Simulation summary

Calculations on substitutional Si (for Co) at the B20-CoSi/WC-TaN (001)/(0001) coincidence interface, TaN Ta-terminated (most open Co site occupied by an antisite, 1 antisite/1.54 nm², supercell of 8:21 surface cells, relative rotation 0°, strain in TaN -0.5% and -1.5%) with r²SCAN (remark: not checked against measurements; an idealized interface, with no sites tried inside the TaN; r2SCAN probably overstates its magnetism; the host has moments that may be an artifact; the interface was relaxed in a higher electronic state) yield a ΔE_seg from a substitutional site in bulk CoSi (negative = attractive) of -1.10 eV.